Ga1 K1 Te2 (space group #140) by the study of doping limits (r2SCAN+rVV10, against HSE06's band edges) → p-type pinning energy relative to the VBM -0.46 eV, n-type doping limit (E$_{CBM}$ − E$_F$) -0.30 eV
NiAs-type MgTe (space group P63/mmc) by the study of doping limits (r2SCAN+rVV10, against HSE06's band edges) → p-type pinning energy relative to the VBM -0.31 eV, n-type doping limit (E$_{CBM}$ − E$_F$) -0.52 eV
Al3 Cu2 Ga3 S9 Te1 (space group #1) by the study of doping limits (r2SCAN, against HSE06's band edges) → p-type pinning energy relative to the VBM 1.15 eV, n-type doping limit (E$_{CBM}$ − E$_F$) 1.02 eV, minimum of the electron and hole doping limits 1.02 eV
K2Li3GaSe4 (space group Ibam) by the study of doping limits (r2SCAN, against HSE06's band edges) → p-type pinning energy relative to the VBM 0.23 eV, n-type doping limit (E$_{CBM}$ − E$_F$) 0.68 eV
Mg1 O2 (space group #205) by the study of doping limits (r2SCAN, against HSE06's band edges) → p-type pinning energy relative to the VBM -0.49 eV
orthorhombic perovskite SrPbO$_3$ by the study of doping limits (r2SCAN, against HSE06's band edges) → p-type pinning energy relative to the VBM 1.07 eV, n-type doping limit (E$_{CBM}$ − E$_F$) -1.25 eV
ordered Mg$_{0.8}$Cd$_{0.2}$O (space group #87) by the study of doping limits (r2SCAN, against HSE06's band edges) → p-type pinning energy relative to the VBM 0.27 eV, n-type doping limit (E$_{CBM}$ − E$_F$) 1.13 eV
ZnTiN2 (space group Pmc21) by the study of doping limits (r2SCAN+rVV10, against HSE06's band edges) → p-type pinning energy relative to the VBM 1.24 eV, n-type doping limit (E$_{CBM}$ − E$_F$) 1.05 eV, minimum of the electron and hole doping limits 1.05 eV
O3 Rb1 Ta1 (space group #221) by the study of doping limits (r2SCAN, against HSE06's band edges) → p-type pinning energy relative to the VBM 1.09 eV, n-type doping limit (E$_{CBM}$ − E$_F$) -1.01 eV
As1 Nd1 O1 Zn1 (space group #166) by the study of doping limits (r2SCAN, against HSE06's band edges) → p-type pinning energy relative to the VBM -0.99 eV, n-type doping limit (E$_{CBM}$ − E$_F$) 0.59 eV
Ag1 S3 Sr1 Y1 (space group #12) by the study of doping limits (r2SCAN, against HSE06's band edges) → p-type pinning energy relative to the VBM -0.11 eV
Al5 Bi3 O12 (space group #230) by the study of doping limits (r2SCAN, against HSE06's band edges) → p-type pinning energy relative to the VBM 0.46 eV, n-type doping limit (E$_{CBM}$ − E$_F$) 1.85 eV
orthorhombic InS (space group #58) by the study of doping limits (r2SCAN+rVV10, against HSE06's band edges) → p-type pinning energy relative to the VBM 0.09 eV, n-type doping limit (E$_{CBM}$ − E$_F$) -0.30 eV
rhombohedral BaTiO3 (space group R3m) by the study of doping limits (r2SCAN, against HSE06's band edges) → p-type pinning energy relative to the VBM 1.06 eV, n-type doping limit (E$_{CBM}$ − E$_F$) -0.58 eV
Ba1 Cu1 S2 Se1 Tb1 (space group #62) by the study of doping limits (r2SCAN, against HSE06's band edges) → p-type pinning energy relative to the VBM -0.24 eV, n-type doping limit (E$_{CBM}$ − E$_F$) 0.34 eV
H4 P2 Sr3 (space group #166) by the study of doping limits (r2SCAN+rVV10, against HSE06's band edges) → p-type pinning energy relative to the VBM 1.12 eV, n-type doping limit (E$_{CBM}$ − E$_F$) 0.45 eV, minimum of the electron and hole doping limits 0.45 eV
Cu1 K1 S3 Zr1 (space group #63) by the study of doping limits (r2SCAN, against HSE06's band edges) → p-type pinning energy relative to the VBM -0.53 eV, n-type doping limit (E$_{CBM}$ − E$_F$) -0.15 eV
In3BO6 (space group Pnma) by the study of doping limits (r2SCAN, against HSE06's band edges) → p-type pinning energy relative to the VBM 1.00 eV, n-type doping limit (E$_{CBM}$ − E$_F$) -0.95 eV
In2 O9 Si4 (space group #176) by the study of doping limits (r2SCAN, against HSE06's band edges) → p-type pinning energy relative to the VBM 1.56 eV, n-type doping limit (E$_{CBM}$ − E$_F$) 1.69 eV
Ga5 Li3 N6 (space group #8) by the study of doping limits (r2SCAN, against HSE06's band edges) → p-type pinning energy relative to the VBM 1.59 eV, n-type doping limit (E$_{CBM}$ − E$_F$) 0.35 eV, minimum of the electron and hole doping limits 0.35 eV
MgZn7O8 (space group P3m1) by the study of doping limits (r2SCAN, against HSE06's band edges) → p-type pinning energy relative to the VBM 0.18 eV, n-type doping limit (E$_{CBM}$ − E$_F$) -1.60 eV
Ga2 Li1 Mg4 Na1 Te8 (space group #111) by the study of doping limits (r2SCAN+rVV10, against HSE06's band edges) → p-type pinning energy relative to the VBM 1.01 eV, n-type doping limit (E$_{CBM}$ − E$_F$) 1.06 eV, minimum of the electron and hole doping limits 1.01 eV
RaZrO3 (space group Pm-3m) by the study of doping limits (r2SCAN, against HSE06's band edges) → p-type pinning energy relative to the VBM 0.92 eV
Ba2 Hf1 O6 Ti1 (space group #225) by the study of doping limits (r2SCAN, against HSE06's band edges) → p-type pinning energy relative to the VBM 0.85 eV, n-type doping limit (E$_{CBM}$ − E$_F$) -0.55 eV